First-principles data

Calculations on an O atom (bonded to 2 In and 1 Zn at 2.06 to 2.08 Å) in a-InGaZnO (In:Ga:Zn = 3:2:1) (defect-free, melt-quenched sample 1) with r²SCAN with semicore states (remark: such values missed their lab check; a learned potential made the glass) yield a ¹⁷O quadrupolar coupling constant C_Q of 4.57 MHz.
With HSE06 on r²SCAN geometries, we obtain for an O atom (bonded to 3 In and 1 Ga; 2.63 Å from the defect) at interstitial H (charge +1; as a hydroxyl; nearest metals In at 2.4 Å, In at 2.6 Å, In at 2.7 Å, In at 2.7 Å and Ga at 2.9 Å) in amorphous In-Ga-O with In:Ga = 2:1 (remark: such values missed their lab check; a learned potential made the glass) a ¹⁷O quadrupolar coupling constant C_Q of 1.50 MHz.
With HSE06 on r²SCAN geometries, we obtain for an O atom (bonded to 3 Ga; 3.19 Å from the defect) at interstitial H (charge -1; as a hydroxyl; nearest metals Ga at 2.5 Å, Ga at 2.5 Å, Zn at 2.9 Å, Ga at 3.0 Å and Ga at 3.2 Å) in amorphous Ga-Zn-O with Ga:Zn = 2:1 (remark: such values missed their lab check; a learned potential made the glass; metals trap two of the electrons, and in HSE06 such forms are almost never as stable as charge +1; includes a lasting rearrangement of the glass) a ¹⁷O quadrupolar coupling constant C_Q of 5.42 MHz.
Calculations on an O atom (bonded to 1 In and 2 Ga; 2.81 Å from the defect) at interstitial H (charge +1; as a hydroxyl; nearest metals Ga at 2.4 Å, In at 2.6 Å, In at 2.6 Å, Zn at 2.7 Å and In at 2.8 Å) in a-InGaZnO (In:Ga:Zn = 3:1:2) with LAK on r²SCAN geometries (remark: such values missed their lab check; a learned potential made the glass) yield a ¹⁷O quadrupolar coupling constant C_Q of 4.42 MHz.
Calculations on an O atom (bonded to 1 Ga and 2 Zn at 1.79 to 2.00 Å) in a-InGaZnO (In:Ga:Zn = 1:3:6) (defect-free, melt-quenched sample 2) with LAK on r²SCAN geometries (remark: such values missed their lab check; a learned potential made the glass) yield a ¹⁷O quadrupolar coupling constant C_Q of 4.65 MHz.
With LAK on r²SCAN geometries, we obtain for an O atom (bonded to 2 In and 1 Ga; 3.19 Å from the defect) at an O vacancy (charge 0; the missing O was bonded to 3 In; nearest metals In at 1.4 Å, In at 2.1 Å, In at 2.2 Å, In at 3.2 Å and In at 3.6 Å) in a-InGaZnO (In:Ga:Zn = 10:1:1) (remark: such values missed their lab check; a learned potential made the glass) a ¹⁷O quadrupolar coupling constant C_Q of 4.15 MHz.
With r²SCAN with semicore states, we obtain for an O atom (bonded to 2 Ga and 1 Zn at 1.81 to 1.91 Å) in amorphous Ga-Zn-O with Ga:Zn = 1:1 (defect-free, melt-quenched sample 1) (remark: such values missed their lab check; a learned potential made the glass) a ¹⁷O quadrupolar coupling constant C_Q of 5.69 MHz.
With r²SCAN with semicore states, we obtain for an O atom (bonded to 1 In, 2 Ga and 1 Zn at 1.92 to 2.28 Å) in a-InGaZnO (In:Ga:Zn = 3:1:1) (defect-free, melt-quenched sample 2) (remark: such values missed their lab check; a learned potential made the glass) a ¹⁷O quadrupolar coupling constant C_Q of -2.26 MHz.
With r²SCAN with semicore states, we obtain for an O atom (bonded to 3 In at 2.02 to 2.12 Å) in low-density amorphous InGaZnO4 (4.75 g/cm³) (defect-free, melt-quenched sample 3) (remark: such values missed their lab check; a learned potential made the glass) a ¹⁷O quadrupolar coupling constant C_Q of 3.73 MHz.
Calculations on an O atom (bonded to 4 In; 3.11 Å from the defect) at an O vacancy holding one H (charge +1; as H on metal; the missing O was bonded to 4 In; nearest metals In at 2.1 Å, In at 2.2 Å, In at 2.3 Å, In at 3.0 Å and Ga at 3.3 Å) in amorphous In-Ga oxide (In:Ga = 3:1) with r²SCAN (remark: such values missed their lab check; a learned potential made the glass) yield a ¹⁷O quadrupolar coupling constant C_Q of 1.80 MHz and an asymmetry parameter η of the electric field gradient tensor of 0.53.
Calculations on an O atom (bonded to 1 In and 2 Ga; 3.64 Å from the defect) (the lower in coupling of 2 such) at interstitial H (charge -1; as a hydroxyl; nearest metals Ga at 2.5 Å, Ga at 2.6 Å, Zn at 2.6 Å, In at 2.8 Å and Ga at 2.8 Å) in a-InGaZnO (In:Ga:Zn = 1:2:1) with r²SCAN (remark: such values missed their lab check; a learned potential made the glass; it may ionize in a larger cell; metals trap two of the electrons, and in HSE06 such forms are almost never as stable as charge +1; the sign means little, as η is near 1) yield a ¹⁷O quadrupolar coupling constant C_Q of 3.49 MHz and an asymmetry parameter η of the electric field gradient tensor of 0.94.
Calculations on an O atom (bonded to 2 In and 1 Ga at 1.84 to 2.23 Å) in amorphous In-Ga-O with In:Ga = 1:1 (defect-free, melt-quenched sample 2) with r²SCAN (remark: such values missed their lab check; a learned potential made the glass; the sign means little, as η is near 1) yield a ¹⁷O quadrupolar coupling constant C_Q of 4.17 MHz and an asymmetry parameter η of the electric field gradient tensor of 1.